Formula; Space group; Method; Result
Al₃Cu₂Sm₆Zn; Cmmm; HSE06; theoretical band gap 0.00 eV
HfLu₂MgO₆; R3̄; LDA; lowest optical phonon at the zone centre (negative if imaginary) 113.9 cm⁻¹
HfLa₂Y; Pmmm; GGA-PBEsol; bulk modulus 44 GPa
HfRh2Zn; Fm-3m; r²SCAN; "density 12.37 g/cm³; mean distance to the nearest neighbour 2.696 Å; lattice constant a 6.227 Å; mean distance from the Rh site to its 8 nearest neighbours 2.696 Å"